DFT results

At the B2GP-PLYP-D3(BJ)//ωB97X-D3(BJ) level, the gas-phase dissociative ionization e⁻ + AlMe2(CH2SiMe3) → AlMe2⁺ + CH2SiMe3 + 2 e⁻ (remark: not checked against measurements) shows a thermodynamic energy threshold E_thr at 0 K of 9.66 eV. At the RPBE on rescaled r²SCAN geometries level, a free-standing (100) nanofilm (thickness 1.79 nm) of orthorhombic nickel monosilicide in Pnma, orthorhombic (28-atomic-layer slab, Si-terminated on both sides, unrelaxed spacing of 0.87 Å to the subsurface Ni layer) (remark: not checked against measurements) shows a formation energy per atom relative to the parent bulk crystal at 0 K of 0.162 eV per atom and a surface excess energy based on nominal area at 0 K of 1.89 J/m2. According to r²SCAN-D4//ωB97X-D3(BJ), the gas-phase reaction e + HfF(OH)2 → OH⁺ + HfF(OH) + 2e (remark: not checked against measurements) has a thermodynamic energy threshold E_thr at 0 K of 18.66 eV. At the rev-vdW-DF2 level, the ring-opening step cyclo[CCCH(O)CHCHCH]* -> CCHCHCHCH(C)O* on the Ru(10-15) surface (remark: this method missed its lab check) shows an activation barrier relative to the adsorbed reactant of 0.67 eV. According to r²SCAN + T-matrix and Boltzmann transport, O on As's site in cubic BAs in F-43m (charge +1, O relaxed off the site, no free-carrier scattering, 1e20 defects/cm³) (remark: this method missed its lab check on dopants that give free carriers) has a mode-averaged phonon scattering rate at 1.5 THz due solely to defect-induced mass disorder of 0.13 ns⁻¹, a mode-averaged phonon scattering rate at 2 THz due solely to defect-induced mass disorder of 0.40 ns⁻¹, a mode-averaged phonon scattering rate at 3 THz due solely to defect-induced mass disorder of 1.9 ns⁻¹, a mode-averaged phonon scattering rate at 4 THz due solely to defect-induced mass disorder of 6.4 ns⁻¹, a mode-averaged phonon scattering rate at 6 THz due solely to defect-induced mass disorder of 37 ns⁻¹ and a mode-averaged phonon scattering rate at 8 THz due solely to defect-induced mass disorder of 60 ns⁻¹. At the optB88-vdW//r²SCAN+rVV10 level, an inhibitor layer of (dimethylamino)trimethylsilane (bound by SiMe3(NMe2) → SiC3H9* + C2H6N*, opening a bond of the surface) on a-SiO2 surface covered with fluorine at 4.1 atoms/nm² (1.45 nm² surface unit cell) (remark: r2SCAN+rVV10 missed its lab check on layers' densities and losses; one more molecule would fit; one patch of a glass that a learned potential made; sensitive to the site; the slab has a lower form; this layer may not form) shows a saturation coverage, until sites run out or further molecules gain over 1.5 eV less than the first of 0.7 molecules per nm². At the transition-state theory on RPBE//r²SCAN+rVV10 level, the reaction H* + H* → H2(g) (recombinative desorption) at neighbouring atoms of two dimers in one row (Si-H and Si-H) on otherwise clean Si(001)-2×1, with one Sb atom in the nearest like top site that isn't bonded to the site (2.36 nm² cell) (remark: r2SCAN+rVV10 missed its lab check on barriers; a bare dimer is flat rather than buckled in some state) shows a log10[k(400 °C)/s⁻¹] of -1.2, a log10[k(600 °C)/s⁻¹] of 2.3, a log10[k(800 °C)/s⁻¹] of 4.5 and a log10[k(1000 °C)/s⁻¹] of 6.1. According to r²SCAN+rVV10, fluorinated monoclinic HfO2(001), with 7.6 bridging F per nm², after replacing 0.9 O per nm² by 2 F each (1.05 nm² cell) (remark: a rebuilt layer, which a real surface needn't reach; the starting surface has a lower form) has a mean Bader charge of added F bonded to 1 Hf of -0.69 e and an average F–Hf distance for added F with 1 bonded Hf neighbours of 1.900 Å.